Calculated properties

At the PBEsol level, a V2Ti2O7(0 1 0) slab in No. 2 (15.0 Å film) shows an E_vac − E_VBM of 5.16 eV.
At the vdW-DF2 level, the (100) surface of Sr2ScO3Cl in P4/nmm (10.2 Å film) shows an E_vac − E_VBM of 4.39 eV.
According to PBEsol, a Cr2InCl6(11-20) slab in No. 162 (9.3 Å film) has an E_vac − E_VBM of 5.27 eV.
At the HSE06 level, a Hg2Zn2SeTe3(11-20) slab in No. 156 (8.7 Å film) shows an E_vac − E_VBM of 5.78 eV.
At the LDA level, a two-dimensional crystal of silicon monotelluride in No. 36 (3 layers) shows an E_vac − E_VBM of 4.73 eV.
According to HISS, a two-dimensional crystal of ordered GaTe0.5S0.5 has an E_vac − E_VBM of 6.27 eV.
According to r2SCAN+D3(BJ)-ATM, a LuYO4(0 1 0) slab in No. 8 (9.1 Å film) has an E_vac − E_VBM of 4.27 eV.
According to LDA, a ZnInPS(11-20) slab in No. 160 (12.0 Å film) has an E_vac − E_VBM of 5.63 eV.
According to r2SCAN+D3(BJ), a CsO4Br(0 0 1) slab in No. 141 (7.4 Å film) has an E_vac − E_VBM of 7.58 eV.
According to r2SCAN+D3(BJ)-ATM, a MgBeSe2(0 1 0) slab in No. 8 (3.8 Å film) has an E_vac − E_VBM of 6.52 eV.
At the LDA level, a neutral Br vacancy (next to 1 Ca and 2 Pb) in a sheet of Ca2PbBr6 (27-atom cell) (remark: doubtful) shows an E_vac − E_VBM of 5.02 eV.
According to PBEsol, the (10-10) surface of Cs2LaAgI6 in P-3m1 (14.5 Å film) has an E_vac − E_VBM of 5.10 eV.
According to HSE06, a RbMgSb(1 0 0) slab in No. 129 (7.3 Å film) has an E_vac − E_VBM of 3.78 eV.
At the HSE06 level, a silver(I) tellurite(0 0 1) slab in No. 14 (3.6 Å film) shows an E_vac − E_VBM of 5.32 eV.
At the HSEsol level, a Cu2ZnBr4(1 0 1) slab in No. 121 (5.0 Å film) shows an E_vac − E_VBM of 6.67 eV.
According to r²SCAN, an ordered Cs0.2Rb0.8Br(1 0 0) slab in No. 139 (9.8 Å film) has an E_vac − E_VBM of 5.64 eV.
According to PBEsol, a MgSc2SnO6(10-10) slab in No. 164 (5.8 Å film) has an E_vac − E_VBM of 5.67 eV.
According to LAK, an ordered Sc0.75In0.25N(1 0 0) slab in No. 139 (4.5 Å film) has an E_vac − E_VBM of 4.12 eV.
At the r²SCAN level, a sheet of Ge4Se3Te in P21/m (1 layer) shows an E_vac − E_VBM of 4.62 eV.
According to r²SCAN, the (100) surface of BaMgO2 in P4/nmm (9.8 Å film) has an E_vac − E_VBM of 4.16 eV.
At the LDA level, the (0 0 1) surface plane of scheelite-type barium molybdate(VI) (12.6 Å film) shows an E_vac − E_VBM of 6.86 eV.
At the HSE06 level, a two-dimensional crystal of MnPt3O8 shows an E_vac − E_VBM of 8.34 eV.
According to r2SCAN+rVV10, a two-dimensional crystal of CaTlI3 in No. 11 (4 layers) has an E_vac − E_VBM of 6.14 eV.
According to r²SCAN, an ordered PbSe0.5Te0.5(1 1 0) slab in No. 10 (11.5 Å film) has an E_vac − E_VBM of 4.85 eV.